Computed values

Compound; Space group; Case; Theory; Remark; Result; experiment
LiBa24Sb6I29; Cm, no. 8; -; HSEsol; -; "calculated band gap with spin-orbit coupling 0.67 eV; density 4.32 g/cm³; energy above competing phases 40 meV/atom"; -
SmPt3Ge; P4mm, no. 99; -; r²SCAN; -; bulk modulus 116 GPa; -
PbBiAlTiO6; P42/m, no. 84; -; PBEsol, with faces that a learned potential relaxed and DFT didn't; -; formation energy of a 5 nm particle, from slabs that a learned potential relaxed and DFT didn't -2.172 eV per atom; -
Cs8PbSn3Te12; P2/m; -; HSE06+D3; -; "density 5.45 g/cm³; energy above competing phases 40 meV/atom"; -
BaZr4Ru2Bi2; P4/mmm, no. 123; -; r²SCAN; -; "shear modulus 25 GPa; Young's modulus 66 GPa"; -
wolframite nickel tungstate; -; -; r2SCAN+U; -; "overpotential of oxygen evolution 1.03 V; free energy of the step from OH to O 2.26 eV; free energy of adsorbed OH 2.11 eV; distance from 1.6 eV of the free energy of the step from OH to O 0.66 eV"; -
ScNi2P2; I4/mmm, no. 139; -; r²SCAN; -; volume 12.9 Å³ per atom; -
CaZr8Mo4Sn3B20; P-3m1; -; r²SCAN; -; formation energy -0.80 eV per atom; -
AlZrTe3Cl; P-3m1, no. 164; -; r2SCAN+D4; -; "density 4.65 g/cm³; energy above competing phases 17 meV/atom; states at Fermi level 0.06 per eV per atom"; -
LiCuGa2O4 (01-12) surface; P-3m1, no. 164; -; r²SCAN; -; surface energy 0.89 J/m²; -
CaHf2N3; Fddd; -; r²SCAN; -; formation energy -1.84 eV per atom; -
Ni2HfRe3O12; Cmmm, no. 65; -; r²SCAN; -; "largest atomic moment 1.55 μB; magnetisation 0.06 T; size of the spin polarisation at Fermi level 100 %; lead of parallel spins over the best other order -102 meV per magnetic atom"; -
calcium magnesium nitride (CaMg2N2); P-3m1, no. 164; -; r2SCAN+rVV10; -; "shear modulus 84 GPa; Young's modulus 202 GPa"; -
2H-NbSe2; P63/mmc; no spin; r2SCAN+rVV10; -; "density 6.33 g/cm³; cohesive energy 5.05 eV/atom; states at Fermi level 0.924 per eV per atom"; NbSe2 (P63/mmc): density 6.3 g/cm³
Sc4As3Se; P-3m1, no. 164; -; r²SCAN; -; magnetic moment 0.00 μB per atom; -
AgAlSnSe4; I-4, no. 82; -; r²SCAN; -; volume 27.3 Å³ per atom; -
Sc4Zr5W2C8; C2/m, no. 12; -; r²SCAN; -; "shear modulus 88 GPa; Young's modulus 214 GPa"; -
BaCuScSe3 (131) surface; Cmcm, no. 63; -; r²SCAN; -; surface energy 0.55 J/m²; -
Mg2ScTaO6; R3, no. 146; -; r²SCAN; -; "density 5.62 g/cm³; energy above competing phases 14 meV/atom; cohesive energy 6.51 eV/atom"; -
ScAl2BO6 (121) surface; Pnma, no. 62; -; r²SCAN; -; surface energy 1.56 J/m²; -
Zr6Nb2O17; C2; -; r²SCAN; -; formation energy -3.48 eV per atom; -
Fe5Al6; Immm, no. 71; -; r²SCAN; -; "density 5.02 g/cm³; energy above competing phases 48 meV/atom; cohesive energy 4.28 eV/atom; states at Fermi level 0.40 per eV per atom"; -
scandium niobate (ScNbO4); C2/m, no. 12; -; r²SCAN; -; "shear modulus 54 GPa; Young's modulus 147 GPa"; -
CaMgAl4C4; P-3m1, no. 164; -; r²SCAN; -; formation energy -0.27 eV per atom; -
ZnBe3Te4; P63mc, no. 186; -; r2SCAN+rVV10; -; volume 23.9 Å³ per atom; -
CsInO2; I-42d; -; HSE; -; "calculated least direct gap 3.42 eV; calculated band gap with spin-orbit coupling 3.42 eV; density 5.47 g/cm³; energy above competing phases -21 meV/atom"; -
Bi2MoO5Cl2; C2/m, no. 12; -; r2SCAN+D4; -; density 6.48 g/cm³; -
Hf2MnCd2; I4/mmm, no. 139; -; r²SCAN; -; magnetic moment 0.00 μB per atom; -
In2V3Cl8; C2/m, no. 12; -; r2SCAN+rVV10; the magnetic order is undecided; magnetic moment 0.23 μB per atom; -
LiGe3P3; I4/m, no. 87; -; r2SCAN+rVV10; -; volume 23.2 Å³ per atom; -
AcAs; Fm-3m, no. 225; non-spin-polarized; r²SCAN; -; "density 7.50 g/cm³; cohesive energy 4.98 eV/atom"; -
ordered LiMg0.25Cd0.5Zn0.25TeBr (010) surface; Pmc21, no. 26; -; r²SCAN; -; surface energy 0.17 J/m²; -